DFT results

| Crystal | Space group | System | observed | Theory | Remark | Result |
|---|---|---|---|---|---|---|
| BaMnPF | P4/nmm | neutral H interstitial, 32-atom cell | - | DFT (PBEsol) | - | density of states within about 0.4 eV of the Fermi energy 0.563 states/eV per atom; spin polarization near EF -53.43 %; total magnetic moment per cell 9.059 μ_B; largest local spin magnetic moment μ_spin 1.501 μ_B |
| Au₃Ga₄La₂Zn | P4̄m2 | neutral lanthanum-on-gallium antisite defect (La_Ga) (site 3 of 3), 30-atom supercell | - | hybrid DFT (HSE06) | - | density of states within about 0.4 eV of the Fermi energy 0.367 states/eV per atom |
| Ni₇Pt₃ | Pmm2 | (110) face, 4.2 Å thick | - | HISS | doubtful: the cells may be in different spin or electronic states, so their differences needn't come from the stated change | net magnetic moment μ 0.8 Bohr magnetons per atom |
| ZnTe | F-43m | Sn substituting for Zn, 1 in 16 | undoped ZnTe (cubic, F-43m): band gap 2.25 eV (300 K) | hybrid DFT (HSE06) | - | theoretical largest spacing between adjacent energy levels near the Fermi level 1.196 eV; theoretical occupied-unoccupied gap 1.196 eV |
| Hf₂Se₄TaTe₂ | C2/m | 2D sheet, thickness of 2 layers | - | SCAN+rVV10 | - | electron work function 4.9 eV |
| Pt₄Ta₃ | I4/mmm | (110) face, 4.7 Å thick | - | optPBE-vdW | - | electron work function 4.8 eV |
| CSc₃ | R3̄m | (112̄0) face, 6.5 Å thick | - | HISS | doubtful: it includes the strain energy of another functional's geometry | γ_surf 1.6 J m⁻² |
| AgPdSc₂ | Fm3̄m | (110) face, 9.4 Å thick | - | vdW-DF3-opt2 | - | electron work function 3.8 eV |
| Y8GeAs4S3 | R-3m | neutral S vacancy, 32-atom cell | - | DFT (r2SCAN) | - | average outward displacement of the defect's nearest neighbors 0.028 Å; largest displacement of a host atom 0.035 Å |
| BiHO₆Se₂ | Cc | 2D sheet, number of layers: 1 | - | SCAN | doubtful | electron affinity (EA) 2.3 eV |
| Ag₂BaInSe₄ | I4̄2m | - | - | DFT (PBEsol) | - | second-order elastic constant C33 49.54 GPa; second-order elastic constant C44 13.78 GPa; isotropic Poisson ratio (VRH) 0.335; longitudinal sound velocity vl (polycrystalline) 3.380 km s⁻¹; polycrystalline shear wave velocity 1.685 km s⁻¹; θD from elastic constants 189.3 K |
| Cl₂FrI | R3̄m | - | - | DFT (PBEsol) | - | second-order elastic constant C13 5.39 GPa; second-order elastic constant C33 27.33 GPa; second-order elastic constant C44 5.70 GPa; isotropic Poisson ratio (VRH) 0.271; longitudinal sound velocity vl (polycrystalline) 2.038 km s⁻¹; polycrystalline shear wave velocity 1.142 km s⁻¹ |
| MoW₂ | I4/mmm | (001) face, 9.4 Å thick | - | DFT (r2SCAN) | - | density of states within about 0.2 eV of the Fermi energy 1.030 states/eV per atom |
| Ag₂GaInY₄ | R3̄m | (112̄0) face, 5.1 Å thick | - | DFT (r2SCAN) | - | density of states within about 0.2 eV of the Fermi energy 0.845 states/eV per atom |
| CoHf₆Zn₂ | P6̄2m | substitutional niobium impurity at the hafnium site (Nb_Hf) (13-fold site), doped with 16.7% niobium | - | MN15-L | - | density of states within about 0.4 eV of the Fermi energy 1.062 states/eV per atom |
| MoSe₃TeV | P3m1 | - | - | HSEsol | - | largest local spin magnetic moment μ_spin 1.325 μ_B |
| Ag2CdSiSSe3 | Cm | - | - | DFT (PBEsol) | without LO-TO splitting | highest phonon wavenumber at q = 0 (without LO–TO splitting) 462 1/cm |
| PS₂Zr₂ | R3̄m | substitutional iodine impurity at the sulfur site (I_S), 1 of 14 replaced | - | r²SCAN+D3(BJ) | - | substitution energy E_sub 0.6 eV |
| InNb₅ | P4/mmm | (101) face, 9.6 Å thick | - | hybrid DFT (HSE06) | doubtful: it includes the strain energy of another functional's geometry | γ_surf 2.2 J m⁻² |
| molybdenum monoboride (MoB) | Pnma | - | - | r²SCAN+SOC | - | density of states within about 0.4 eV of the Fermi energy 0.504 states/eV per atom |
| As₄IrNi₃Y₂ | P4̄m2 | - | - | SCAN+rVV10 | - | density of states within about 0.4 eV of the Fermi energy 0.465 states/eV per atom |
| NaOsO3 | Pnma | (100) surface, 5.4 Å film | - | hybrid DFT (HSE06) | doubtful: it includes the strain energy of another functional's geometry | γ_surf 1.0 J m⁻² |
| AgGaInLa | F4̄3m | (110) face, 5.0 Å thick | - | HSE12+SOC | doubtful: it includes the strain energy of another functional's geometry | γ_surf 0.8 J m⁻² |
| K2B2Se7 | P-1 | neutral K vacancy, 44-atom cell | - | DFT (r2SCAN) | - | average outward displacement of the defect's nearest neighbors -0.020 Å; largest displacement of a host atom 0.227 Å |
| ClCs₄I₃ | Cmmm | substitutional potassium impurity at the cesium site (K_Cs) (next to 1 Cl and 5 I), 1 of 16 replaced | - | DFT (r2SCAN) | - | a 10.70 Å; b 15.15 Å; lattice constant c 5.329 Å; average of the 6 shortest interatomic distances from the doping site 3.603 Å; relative change in volume per atom -1.677 % |
| HfSbTe | Immm | (100) face, 5.8 Å thick | - | DFT (PBEsol) | - | γ_surf 1.1 J m⁻² |
| Fe2Co2Ni | R3m | (11-20) surface, 6.2 Å film | - | hybrid DFT (HSE06) | - | theoretical bandgap 0.0 eV |
| Ga3S4 | I41/amd | - | - | DFT (r2SCAN) | - | density of states within about 0.4 eV of the Fermi energy 0.263 states/eV per atom |
| MgZr₃ | Pmmn | neutral magnesium vacancy defect (Vac_Mg), supercell of 32 atoms, under magnesium-rich conditions | - | DFT (LDA) | doubtful: it includes the strain energy of another functional's geometry | energy of formation 2.6 eV |
| Mg5CdHg2Se8 | Cm | - | - | WC | doubtful: it includes the strain energy of another functional's geometry | enthalpy of mixing ΔH_mix from the R3m end members Cd₃HgSe₄ and Mg₃HgSe₄ -0.061 meV per atom |
| Li₂ScSe₄Y | P2/m | neutral lithium-on-yttrium antisite defect (Li_Y), 32-atom supercell, referenced to the pure elements | - | BLYP | doubtful: it includes the strain energy of another functional's geometry | energy of formation 4.2 eV |
| C₃Lu₂N₆ | R32 | substitutional sulfur impurity at the nitrogen site (S_N), 1 of 24 replaced | - | AM05 | doubtful | theoretical largest spacing between adjacent energy levels near the Fermi level 1.864 eV |